{"compound": "aluminum phosphide", "system": "slab cut parallel to the (110) plane, around 10 angstroms thick, outermost phosphorus swapped out for nitrogen", "method": "DFT-PBE", "E_vac − E_VBM [eV]": 4.71}
{"compound": "orthorhombic Hf3SnO8", "space_group": "Immm", "system": "v_Hf (q = 0) center (site 2 of 2), 24-site supercell", "method": "mBJ", "largest atomic spin magnetic moment [Bohr magnetons]": 0.774}
{"compound": "monoclinic MgCdZnO3", "space_group": "Cm", "system": "v_Cd (q = 0) center (site 1 of 2), 36-site supercell", "method": "DFT (r2SCAN)", "calculated width of the largest electronic gap close to E_F [eV]": 1.253, "calculated E_LUMO − E_HOMO [eV]": 0.000}
{"compound": "rhombohedral TiSiC2", "space_group": "R3m", "system": "(11-20)-oriented surface, thickness t = 9.6 Å", "method": "DFT-PBEsol", "electron affinity χ [eV]": 3.54}
{"compound": "cubic palladium diselenide", "method": "RPBE", "D(E) averaged from about 0.4 eV below to about 0.4 eV above E_F [states/eV per atom]": 0.564}
{"compound": "orthorhombic Sc3CoC4", "space_group": "Immm", "system": "(100)-oriented surface, thickness t = 5.1 Å", "method": "DFT (LDA)", "E_surf [J m-2]": 2.67}
{"compound": "monoclinic In4TeSeS2", "space_group": "Cm", "system": "two-dimensional crystal, number of layers: 3", "method": "PBE+D3(BJ)", "calculated direct gap E_g,dir [eV]": 0.876}
{"compound": "matlockite-type SrFCl", "space_group": "P4/nmm", "system": "Pb substituting for Sr, 1 in 8", "method": "DFT-PBE", "lattice parameter a [Å]": 4.164, "lattice parameter c [Å]": 7.086, "avg. dopant–NN distance (4 neighbors) [Å]": 2.566, "relative change in volume per atom [%]": 0.387}